First-principles data

When Ni6GaAl5 (Cmmm) is calculated with MACE-MPA-0 (machine-learned potential), the G_H is 63.37 GPa, the E_Hill is 169.0 GPa, the Poisson's ratio from the Hill-averaged bulk and shear moduli is 0.333, the longitudinal wave velocity of the polycrystalline aggregate is 6.300 km s⁻¹, the polycrystalline shear wave velocity is 3.150 km s⁻¹ and the elastic Debye temperature θ_D is 458.7 K. We ran MACE-MPA-0 (machine-learned potential) on ordered Hf0.5Ti1.5NiSi2 (Amm2) and found that its G_H is 86.23 GPa, its E_Hill is 219.8 GPa, its highest zone-center phonon frequency of the computed cell is 400.9 cm-1, its mixing energy relative to Ti2NiSi2 and Hf2NiSi2 in the P4/mbm structure is 1.327 meV atom⁻¹, its Poisson's ratio from the Hill-averaged bulk and shear moduli is 0.274 and its longitudinal wave velocity of the polycrystalline aggregate is 6.575 km s⁻¹.